compound, symmetry, theory, remark, result
Co2NiCu2Al5, Cm, vdW-DF, doubtful: it includes the strain energy of another functional's geometry, ΔH_f -0.3 eV/atom
Li2HgBr4, I-4, hybrid DFT (HSE06), -, computed E_g 3.7 eV